With DFT (LDA), we obtain for orthorhombic ordered RhAl$_{1.5}$In$_{1.5}$ (No. 26) (pressure: 2 GPa) a density of states within about 0.4 eV of the Fermi level of 0.359 states/eV per atom.
Calculations on rhombohedral Co7 Mo3 Nb1 W2 (No. 160) ((0001) in-plane biaxial strain of -3.6%) with DFT-PBEsol yield a density of states within about 0.4 eV of the Fermi level of 1.189 states/eV per atom, a largest spin moment on one atom of 0.000 μB, an energy relative to the unstrained cell of 65.24 meV/atom and a mean in-plane stress, positive in tension of -23.44 GPa.
Calculations on Pb2NiO3F (P4/nmm) with DFT-r2SCAN yield a density of states within about 0.4 eV of the Fermi level of 0.229 states/eV per atom, a spin polarisation near the Fermi level of 54.70 % and a largest spin moment on one atom of 1.065 μB.
With DFT-r2SCAN, we obtain for Mg3IrO6 (R-3) (+1% biaxial strain in the (0001) plane) a density of states within about 0.4 eV of the Fermi level of 0.624 states/eV per atom, an energy relative to the unstrained cell of 1.481 meV/atom and a mean in-plane stress, positive in tension of 2.393 GPa.
Calculations on MnFePtCo (Imm2) with DFT-PBEsol yield a density of states within about 0.4 eV of the Fermi level of 1.326 states/eV per atom, a shear modulus (Hill average) of 118.7 GPa, a Young's modulus (Hill average) of 294.2 GPa, a highest zone-centre vibration of the computed cell of 260.3 cm⁻¹, a largest spin moment on one atom of 2.514 μB and a Poisson's ratio (Hill average) of 0.239.
Calculations on orthorhombic ordered SrNi$_2$Mg$_{1.5}$Zn$_{1.5}$ (No. 65) with DFT-r2SCAN yield a density of states within about 0.4 eV of the Fermi level of 0.475 states/eV per atom.
With DFT-PBEsol, we obtain for tetragonal Fe6 Ni7 V1 (No. 123) a density of states within about 0.4 eV of the Fermi level of 0.867 states/eV per atom, a spin polarisation near the Fermi level of -17.49 % and a largest spin moment on one atom of 2.498 μB.
With DFT (LDA), we obtain for W2RuPt9 (P4/mmm) a density of states within about 0.4 eV of the Fermi level of 1.138 states/eV per atom.